With rev-vdW-DF2//r2SCAN+rVV10, we obtain for aniline adsorbed on GaN(10-10), with one F on each top Ga and one H on each top N (adsorbed without dissociation, 1.01/nm²) (remark: not checked against measurements) an adsorption energy (negative if bound) of -0.81 eV.

Calculations on CO-precovered Mo(321) (7.2 CO per nm²) with adsorbed MoO₂I₂ (supercell area of 1.11 nm²) with optB88-vdW//rev-vdW-DF2 (remark: the same calculation in rev-vdW-DF2 missed its lab check on clean surfaces; the layer rearranges into a higher form than its reference, and a lower one may exist; it may split as it lands) yield an adsorption energy (negative if bound) of -4.64 eV and a change in adsorption energy from the clean surface (positive if weaker) of 2.26 eV.

Calculations on Ni(dmap)2 adsorbed on Ni/Si-terminated NiSi(111) precovered with 2.6 N(CH3)2 per nm² (1.54 nm² cell, dmap: 1-dimethylamino-2-propoxide) with RPBE//rev-vdW-DF2 (remark: the same calculation in rev-vdW-DF2 missed its lab check on clean surfaces; the layer rearranges into a higher form than its reference, and a lower one may exist) yield an adsorption energy (negative if bound) of 0.47 eV.

With r2SCAN+rVV10//rev-vdW-DF2, we obtain for atomic Cl adsorbed on Si-terminated PtSi(011) (axes b < a < c) precovered with 6.3 Cl per nm² (supercell area of 1.58 nm²) (remark: the same calculation in rev-vdW-DF2 missed its lab check on clean surfaces; the layer rearranges into a higher form than its reference, and a lower one may exist) an adsorption energy (negative if bound) of -2.43 eV and a change in adsorption energy from the clean surface (positive if weaker) of 1.58 eV.

Calculations on CH₃CH₂CH₂N(CH₃)CH₃ adsorbate on Ni₂Al₃(10-11), Al-terminated with r2SCAN+rVV10//rev-vdW-DF2 (remark: the same calculation in rev-vdW-DF2 missed its lab check) yield an adsorption energy (negative if bound) of -1.23 eV and a formation energy (against CH4(g), NH3(g) and H2(g)) of 3.11 eV.

Calculations on Si(OEt)4 adsorbed on Ge(100)-(2×1), with one OH and one H on each dimer, and every OH on the same side of the row (adsorbed without dissociation, 0.78/nm²) with r2SCAN+rVV10 (remark: not checked against measurements) yield an adsorption energy (negative if bound) of -1.04 eV.

Calculations on atomic N adsorbed on diamond(111), with one H on each top C atom (surface concentration 1.14E14 cm-2) with rev-vdW-DF2//r2SCAN+rVV10 (remark: not checked against measurements; at best metastable, as a reacted form is lower in r2SCAN+rVV10) yield an adsorption energy (negative if bound) of -0.12 eV and an adsorption energy (against half a free N2 molecule) of 5.04 eV.

With optB88-vdW//rev-vdW-DF2, we obtain for Si3H8 adsorbed on Ru/Si-terminated CsCl-type RuSi(110) precovered with 14.4 Si per nm² (0.97 nm² cell) (remark: the same calculation in rev-vdW-DF2 missed its lab check on clean surfaces) an adsorption energy (negative if bound) of -0.64 eV.

With rev-vdW-DF2, we obtain for HCOOH adsorbed on Ru(0001) precovered with 1.3 dmbd per nm² (1.59 nm² cell, dmbd: 2,3-dimethylbutadiene) (remark: this method missed its lab check on clean surfaces) an adsorption energy (negative if bound) of -0.82 eV.

Calculations on the Al(CH₃)₃/IrAl(110) adsorption system (Al/Ir-terminated, 2.9 PF₃/nm² preadsorbed) (supercell area of 1.02 nm²) with RPBE//rev-vdW-DF2 (remark: the same calculation in rev-vdW-DF2 missed its lab check on clean surfaces; a bond is so stretched that an adsorbate may be little more than its pieces; an adsorbed state may be short-lived) yield an adsorption energy (negative if bound) of 0.19 eV and a change in adsorption energy from the clean surface (positive if weaker) of 0.96 eV.

Calculations on CH3CH2CH3 adsorbed on Ir(100) with RPBE//rev-vdW-DF2 (remark: the same calculation in rev-vdW-DF2 missed its lab check) yield an adsorption energy (negative if bound) of 0.21 eV and a formation energy (against CH4(g) and H2(g)) of 1.81 eV.

With ωB97M-V//r2SCAN+rVV10, we obtain for NH2 adsorbed on fluorinated MgO(111), with 13.1 bridging F per nm² (coverage 1.09 per nm², intact) (remark: not checked against measurements) an adsorption energy (negative if bound) of -0.11 eV.